Simulation summary

Compound & Space group & Functional & Elastic shear modulus [GPa] & Young modulus [GPa] \\
\hline
C4H7AsO2S2 & Fdd2 & r2SCAN+rVV10 & 9 & 23 \\